HSE06 + SOC gives holes in Bi$_{6}$WO$_{12}$ in R-3 a maximum S²σ/τ at 300 K for abs(S) ≥ 100 μV/K of 8.3 ×10¹⁰ W/(m K² s).